First-principles data

triclinic Ir$_2$Rh$_5$Ta$_4$Hf$_2$Sb$_7$ (P1), He at an interstitial site by DFT-r2SCAN (remark: in a cell of 20 atoms) => volume occupied by a single inserted He atom 2.4 Å³
anatase-type ZrO$_2$, He at an interstitial site by DFT-r2SCAN => volume occupied by a single inserted He atom 1.1 Å³